Calculated properties

Calculations on an extra Au atom in amorphous W2C (relaxed from the largest voids, mean over sites) with r2SCAN (remark: this method missed its lab check; a learned potential made the glass; the glass settled further at some sites; single hops understate the barrier to diffusion) yield a barrier of the easiest single hop of 2.11 eV and a solution energy at the easiest hop's saddle (against bulk Au) of 4.31 eV.
Calculations on Ag interstitial in a-WSi2 (geometry-optimized from the largest cavities, site average) with PBEsol on r2SCAN geometries (remark: the same calculation in r2SCAN missed its lab check; a learned potential made the glass; other atoms move most in some hops; single hops understate the barrier to diffusion) yield a barrier of the easiest single hop of 1.50 eV and a solution energy at the easiest hop's saddle (against bulk Ag) of 2.02 eV.
With RPBE on r2SCAN geometries, we obtain for Cu interstitial in a-TaB2 (geometry-optimized from the largest cavities, site average) (remark: the same calculation in r2SCAN missed its lab check; a learned potential made the glass; other atoms move most in some hops; single hops understate the barrier to diffusion) a barrier of the easiest single hop of 1.68 eV and a solution energy at the easiest hop's saddle (against bulk Cu) of 2.33 eV.
With PBEsol on r2SCAN geometries, we obtain for an extra W atom in amorphous Ta36Si14N50 (relaxed from the largest voids, mean over sites) (remark: the same calculation in r2SCAN missed its lab check; a learned potential made the glass; the glass settled further at some sites; a lower path may be missing; single hops understate the barrier to diffusion) a barrier of the easiest single hop of 1.89 eV and a solution energy at the easiest hop's saddle (against bulk W) of 2.69 eV.
Calculations on Nb interstitial in a-Ta2N (geometry-optimized from the largest cavities, site average) with RPBE on r2SCAN geometries (remark: the same calculation in r2SCAN missed its lab check; a learned potential made the glass; other atoms move most in some hops; the glass settled further at some sites; single hops understate the barrier to diffusion) yield a barrier of the easiest single hop of 2.08 eV and a solution energy at the easiest hop's saddle (against bulk Nb) of 1.92 eV.
With PBEsol on r2SCAN geometries, we obtain for Mo interstitial in a-Zr41Si11N48 (geometry-optimized from the largest cavities, site average) (remark: the same calculation in r2SCAN missed its lab check; a learned potential made the glass; the electronic state varies in some hops; the glass settled further at some sites; single hops understate the barrier to diffusion) a barrier of the easiest single hop of 1.47 eV and a solution energy at the easiest hop's saddle (against bulk Mo) of 2.25 eV.
Calculations on an extra Cu atom in amorphous TaN (relaxed from the largest voids, mean over sites) with r2SCAN (remark: this method missed its lab check; a learned potential made the glass; single hops understate the barrier to diffusion) yield a barrier of the easiest single hop of 1.70 eV and a solution energy at the easiest hop's saddle (against bulk Cu) of 2.78 eV.
Calculations on Rh interstitial in a-ZrB2 (geometry-optimized from the largest cavities, site average) with PBEsol on r2SCAN geometries (remark: the same calculation in r2SCAN missed its lab check; a learned potential made the glass; other atoms move most in some hops; single hops understate the barrier to diffusion) yield a barrier of the easiest single hop of 2.23 eV and a solution energy at the easiest hop's saddle (against bulk Rh) of 1.40 eV.
Calculations on an extra Pd atom in amorphous Ta2N (relaxed from the largest voids, mean over sites) with RPBE on r2SCAN geometries (remark: the same calculation in r2SCAN missed its lab check; a learned potential made the glass; other atoms move most in some hops; the glass settled further at some sites; single hops understate the barrier to diffusion) yield a barrier of the easiest single hop of 1.55 eV and a solution energy at the easiest hop's saddle (against bulk Pd) of 1.13 eV.
With r2SCAN, we obtain for an extra Sn atom in amorphous Ru50Ta50 (relaxed from the largest voids, mean over sites) (remark: this method missed its lab check; a learned potential made the glass; other atoms move most in some hops; some hops end in hardly any well; single hops understate the barrier to diffusion) a barrier of the easiest single hop of 1.70 eV.
Calculations on Cu interstitial in a-Pd80Si20 (geometry-optimized from the largest cavities, site average) with r2SCAN (remark: this method missed its lab check; a learned potential made the glass; some hops end in hardly any well; single hops understate the barrier to diffusion) yield a barrier of the easiest single hop of 0.86 eV.
With r2SCAN, we obtain for an extra B atom in amorphous TaN (relaxed from the largest voids, mean over sites) (remark: this method missed its lab check; a learned potential made the glass; single hops understate the barrier to diffusion) a barrier of the easiest single hop of 1.08 eV and a solution energy at the easiest hop's saddle (against bulk B) of 1.61 eV.